Simulation summary

PBEsol on r²SCAN geometries predicts that a single Ru atom inserted into the a-Si:H network at 10 at.% H (ensemble mean over amorphous models, lowest-energy site in each) (remark: not checked against measurements; a learned potential made the glass; an electronic state is unsure; charge or spin leaves the guest in some cells; inside a band) has a transition level above valence band (+2/+1) of -0.13 eV.

r²SCAN with HSE06 band edges predicts that B on O's site in α-quartz SiO2 in P3221 (remark: the host's gap may be too narrow) has a transition level above valence band (0/-1) of 5.33 eV, a transition level below conduction band (0/-1) of 2.46 eV, a transition level above valence band (-1/-2) of 6.34 eV and a transition level below conduction band (-1/-2) of 1.45 eV.

G0W0 from r²SCAN + r²SCAN relaxation energies gives the Cr_Al defect in α-Al2O3 in R-3c, #167 (remark: less sure for a partly filled d or f shell; an unsure finite-size correction; the carriers may be the host's own; a charge may not be stable; the host's gap may be too narrow; not converged with the cell's size; not checked against measurements) a transition level above valence band (+3/+2) of 0.78 eV.

DD-RSH-CAM gives the Ti_i defect in InP (remark: a lower state may be missing; less sure for a partly filled d or f shell; this method missed its lab check) a transition level above valence band (+3/+2) of 0.35 eV, a transition level below conduction band (+3/+2) of 1.10 eV, a transition level above valence band (+2/+1) of 1.37 eV and a transition level below conduction band (+2/+1) of 0.08 eV.

DFT-HSE06 predicts that N_S in free-standing puckered monolayer GeS (remark: such values missed their lab check) has a transition level above valence band (+1/0) of 0.22 eV, a transition level below conduction band (+1/0) of 2.23 eV, a transition level relative to the vacuum level (+1/0) of -5.37 eV, a transition level above valence band (0/-1) of 0.95 eV, a transition level below conduction band (0/-1) of 1.50 eV and a transition level relative to the vacuum level (0/-1) of -4.64 eV.

DD-RSH-CAM + a hydrogenic model with r²SCAN's band mass gives the Mg_i defect in rutile SnO2 (remark: a lower state may be missing; the host's gap may be too wide; this method missed its lab check) a transition level above valence band (+2/+1) of 4.04 eV, a transition level below conduction band (+2/+1) of 0.10 eV, a transition level above valence band (+1/0) of 4.12 eV and a transition level below conduction band (+1/0) of 0.03 eV.

DD-RSH-CAM gives the Fe_i defect in m-HfO2 (remark: a lower state may be missing; less sure for a partly filled d or f shell; this method missed its lab check) a transition level above valence band (+3/+2) of 1.82 eV, a transition level below conduction band (+3/+2) of 4.96 eV, a transition level above valence band (+2/+1) of 4.90 eV, a transition level below conduction band (+2/+1) of 1.88 eV, a transition level above valence band (+1/0) of 5.78 eV and a transition level below conduction band (+1/0) of 1.01 eV.

DFT-HSE06 predicts that Ru on Al's site in ScAl7N8 in Cm (an ordered alloy, on the 2a site with 4 N neighbours at a mean 1.91 Å) (remark: less sure for a partly filled d or f shell; a charge may not be stable; the host's gap may be too narrow) has a transition level above valence band (-2/-3) of 5.32 eV and a transition level below conduction band (-2/-3) of 0.05 eV.

DFT-HSE06 gives the Ti_i defect in alpha-Si3N4 in P31c, #159 (remark: a lower state may be missing; less sure for a partly filled d or f shell; the host's gap may be too narrow; this method missed its lab check) a transition level above valence band (+3/+2) of 0.48 eV, a transition level below conduction band (+3/+2) of 5.65 eV, a transition level above valence band (+2/+1) of 3.70 eV, a transition level below conduction band (+2/+1) of 2.43 eV, a transition level above valence band (+1/0) of 4.58 eV and a transition level below conduction band (+1/0) of 1.55 eV.

DFT-HSE06 gives substitutional Ge on the Mo site in freestanding 2H-MoTe2 monolayer (remark: such values missed their lab check) a transition level above valence band (+1/0) of 0.19 eV, a transition level below conduction band (+1/0) of 1.38 eV, a transition level relative to the vacuum level (+1/0) of -5.03 eV, a transition level above valence band (0/-1) of 0.78 eV, a transition level below conduction band (0/-1) of 0.79 eV and a transition level relative to the vacuum level (0/-1) of -4.44 eV.

DD-r²SCAN predicts that the B_i defect in 4H-SiC (global-minimum configuration found for each charge state) (remark: not checked against measurements) has a transition level above valence band (+3/+2) of 1.06 eV, a pressure coefficient of the transition level's height above the valence band (+3/+2) of 7 meV/GPa and a pressure coefficient of the transition level's depth below the conduction band (+3/+2) of -4 meV/GPa.

dielectric-dependent range-separated hybrid r²SCAN predicts that H on S's site in free-standing monolayer GaS (remark: such values missed their lab check) has a transition level above valence band (+1/0) of 2.11 eV, a transition level below conduction band (+1/0) of 2.18 eV, a transition level relative to the vacuum level (+1/0) of -5.23 eV, a transition level above valence band (0/-1) of 2.47 eV, a transition level below conduction band (0/-1) of 1.82 eV and a transition level relative to the vacuum level (0/-1) of -4.87 eV.

DFT-HSE06 gives C on Sn's site in free-standing monolayer 1T-SnS2 (remark: a charge is only barely stable; such values missed their lab check) a transition level above valence band (0/-1) of 2.52 eV, a transition level below conduction band (0/-1) of 0.00 eV, a transition level relative to the vacuum level (0/-1) of -4.92 eV, a transition level above valence band (-1/-2) of 3.00 eV, a transition level below conduction band (-1/-2) of -0.48 eV and a transition level relative to the vacuum level (-1/-2) of -4.44 eV.

r²SCAN+rVV10 with HSE06 band edges gives the W_B defect in hexagonal BN (remark: spin-orbit coupling matters here, and is left out; less sure for a partly filled d or f shell; a charge may not be stable; the host's gap may be too narrow) a transition level above valence band (-1/-2) of 5.44 eV and a transition level below conduction band (-1/-2) of 0.08 eV.

r²SCAN+rVV10 with HSE06 band edges + a hydrogenic model with r²SCAN's band mass gives the Sn_Al defect in ordered In0.75Al0.25As in P-43m, #215 (alloy with an ordered atomic arrangement) (remark: spin-orbit coupling matters here, and is left out; this method missed its lab check) a transition level above valence band (+1/0) of 1.03 eV and a transition level below conduction band (+1/0) of 0.00 eV.

DFT-HSE06 gives single S vacancy in a freestanding 2H-WS2 monolayer (remark: such values missed their lab check) a transition level above valence band (0/-1) of 2.01 eV, a transition level below conduction band (0/-1) of 0.35 eV and a transition level relative to the vacuum level (0/-1) of -4.10 eV.

HSEsol gives the Ag_Ga defect in ZnGaInO4 in P2/m, #10 (no cation disorder, lowest-energy defect geometry at each charge) (remark: not checked against measurements) a transition level above valence band (+1/0) of 0.24 eV, a pressure coefficient of the transition level's height above the valence band (+1/0) of -10 meV/GPa and a pressure coefficient of the transition level's depth below the conduction band (+1/0) of 33 meV/GPa.

G0W0 from r²SCAN + r²SCAN relaxation energies gives H on N's site in Al7BN8 in Cm (an ordered alloy, on the 2a site with 1 B + 3 Al neighbours at a mean 1.83 Å) (remark: the host's gap may be too narrow; not converged with the cell's size; not checked against measurements) a transition level above valence band (+2/0) of 3.26 eV.

rev-vdW-DF2 predicts that Ge_Sn point defect in suspended monolayer SnO (remark: one charge is never the lowest in HSE06 (negative U); an unsure charge correction; such values missed their lab check) has a transition level above valence band (+2/+1) of 0.16 eV, a transition level below conduction band (+2/+1) of 2.89 eV and a transition level relative to the vacuum level (+2/+1) of -5.42 eV.

DFT-HSE06 gives the O_i defect in Al3YN4 in Cm, #8 (alloy with an ordered atomic arrangement) (remark: a lower state may be missing; the host's gap may be too narrow; this method missed its lab check) a transition level above valence band (0/-2) of 2.26 eV and a transition level below conduction band (0/-2) of 1.48 eV.

r²SCAN with HSE06 band edges gives P on F's site in CaF2 in Fm-3m (remark: the host's gap may be too narrow) a transition level above valence band (+2/+1) of 4.32 eV, a transition level below conduction band (+2/+1) of 5.13 eV, a transition level above valence band (+1/0) of 5.28 eV, a transition level below conduction band (+1/0) of 4.16 eV, a transition level above valence band (0/-1) of 5.83 eV and a transition level below conduction band (0/-1) of 3.62 eV.

DFT-r2SCAN predicts that a nearest-neighbor H_i–H_i pair in HfSiO4 in I41/amd, #141 (global-minimum configuration found for each charge state) (remark: the pair may not be bound; not checked against measurements) has a transition level above valence band (+2/0) of 2.92 eV, a pressure coefficient of the transition level's height above the valence band (+2/0) of -3 meV/GPa and a pressure coefficient of the transition level's depth below the conduction band (+2/0) of 27 meV/GPa.

r²SCAN+rVV10 with HSE06 band edges gives vanadium (V, which isn't a vacancy) on Ge's site in cristobalite-like GeSe2 in I-42d (remark: less sure for a partly filled d or f shell; a charge may not be stable; this method missed its lab check) a transition level above valence band (-1/-3) of 2.24 eV and a transition level below conduction band (-1/-3) of 0.13 eV.

dielectric-dependent range-separated hybrid r²SCAN predicts that substitutional Sc on the Mo site in freestanding 2H-MoSe2 monolayer (remark: such values missed their lab check) has a transition level above valence band (+1/0) of 0.16 eV, a transition level below conduction band (+1/0) of 2.27 eV, a transition level relative to the vacuum level (+1/0) of -5.82 eV, a transition level above valence band (0/-1) of 1.18 eV, a transition level below conduction band (0/-1) of 1.25 eV and a transition level relative to the vacuum level (0/-1) of -4.80 eV.